Compound; Space group; System; Functional; Remark; Result
Cu4P3Se4; P-1; (011) surface, ending in Se over Cu, from the bulk band edges; DFT (r2SCAN); -; electron affinity 3.85 eV
LaNi2Sn2; P4/nmm; (001) surface, ending in Ni over 2 Sn and, on the other side, ending in La over Sn; DFT (r2SCAN); -; "mean surface energy 1.26 J/m²; mean tensile surface stress averaged over directions -0.2 N/m"
V4Al23; P63/mmc; (0001) surface, ending in 3 Al over V; DFT (r2SCAN); -; work function 4.30 eV
(001)-oriented CoMgLa₂ surface; C2/m; top layer La, then Mg; DFT (r2SCAN); -; tensile surface stress averaged over directions -0.2 N/m
Bi2CuSbO6; P21/c; F on O's site, site 4e at 0.33 0.72 0.44, in the growth that favours it most; r2SCAN with HSE06 band edges; further charges may be stable; "formation energy with Fermi level at valence band top (charge +1) -0.77 eV; formation energy with Fermi level at valence band top (charge -1) 3.15 eV"
Mg₄TeSe₃; R3m; Seᵢ; hybrid DFT (HSE06); further charges may be stable; "transition level above valence band (0/-2) 2.09 eV; transition level below conduction band (0/-2) 0.36 eV"
(010)-oriented cryolite-type sodium aluminum hexahydride surface; -; top layer H, then H, from the bulk band edges; hybrid DFT (HSE06); -; electron affinity 1.69 eV
(100)-oriented PbTe₃ surface; P4/nmm; top layer PbTe₃, then PbTe₃; r2SCAN+rVV10; -; work function 4.61 eV
(101)-oriented V₂YLaO₈ surface; I-4m2; top layer Y, then 2 O and, on the other side, top layer La, then 2 O; DFT (r2SCAN); -; "mean surface energy 0.95 J/m²; filled surface states above valence top 0.34 eV; mean tensile surface stress averaged over directions 0.4 N/m"
Ni₂TaTe₂S; P2₁/m; -; r2SCAN+rVV10; -; calculated band gap 0.00 eV
α-quartz SiO2; P3221; Mg on Si's site next to interstitial Li; hybrid DFT (HSE06); -; "transition level above valence band (+1/0) 1.14 eV; transition level below conduction band (+1/0) 6.64 eV; transition level above valence band (0/-1) 2.00 eV; transition level below conduction band (0/-1) 5.78 eV"
rock-salt ScN; Fm-3m; P on N's site, in the growth that favours it most; r2SCAN with HSE06 band edges; -; formation energy with Fermi level in mid gap 2.87 eV
Zn₂CdMgTe₄; I-42m; V_Mg; r2SCAN+rVV10 with HSE06 band edges; further charges may be stable; "zero phonon line (electron capture at charge -1) 1.40 eV; relaxation energy (electron capture at charge -1) 0.28 eV; mean phonon energy (electron capture at charge -1) 15 meV; lower bound on the Huang Rhys factor (electron capture at charge -1) 19.5; classical barrier to nonradiative capture (electron capture at charge -1) 1.11 eV; emission peak if radiative (electron capture at charge -1) 1.12 eV"
(10-10)-oriented ytterbium diboride surface; P6/mmm; top layer half a plane of Yb, then B; DFT (r2SCAN); -; surface energy 2.21 J/m²
CaIn2P2; P63/mmc; self-trapped hole; DFT (r2SCAN); no self-trapped carrier was found; trapping energy 0.00 eV
Zn₄Te₃Se; P-43m; V_Te; DD-RSH-CAM; further charges may be stable; "transition level above valence band (+2/0) 1.12 eV; transition level below conduction band (+2/0) 1.41 eV; transition level above valence band (0/-2) 1.81 eV; transition level below conduction band (0/-2) 0.72 eV"
(10-11)-oriented BiSb₂Te₄ surface; R-3m; top layer Sb, then Te; r2SCAN+rVV10; -; tensile surface stress averaged over directions 0.6 N/m
YAlSe3; Pm; (20-1) surface, ending in AlSe (out of AlSe2) over Se; r2SCAN+rVV10; -; work function 5.06 eV
(010)-oriented CuCaBaF₆ surface; Imma; top layer half a plane of F, then Cu, from the bulk band edges; DFT (r2SCAN); -; ionization potential 6.02 eV
SrLi₂GeS₄; I-42m; Co_Li; r2SCAN with HSE06 band edges; -; "transition level above valence band (+2/+1) 0.05 eV; transition level below conduction band (+2/+1) 3.20 eV; transition level above valence band (+1/0) 1.83 eV; transition level below conduction band (+1/0) 1.41 eV"
(10-10)-oriented IrPtNiO₆ surface; P-31c; top layer PtO₂ (out of PtIrO₄), then IrO₂ (out of PtIrO₄) and Ni₂O₄; DFT (r2SCAN); -; work function 6.10 eV
monoclinic hafnia; P2₁/c; In_Hf–N_O complex; hybrid DFT (HSE06); -; "net spin moment (charge +4) 0 μB; net spin moment (charge +3) 1 μB; net spin moment (charge +1) 1 μB; net spin moment (charge -2) 0 μB"
VTiO₄; C2/m; -; r2SCAN+U; -; "nearest neighbours (V–O) 1.67 Å; nearest neighbours (Ti–O) 1.85 Å"
Ag2HgSnSe4; Pmn21; Ag on Hg's site; r2SCAN+rVV10 with HSE06 band edges; -; "transition level above valence band (0/-1) 0.07 eV; transition level below conduction band (0/-1) 0.37 eV"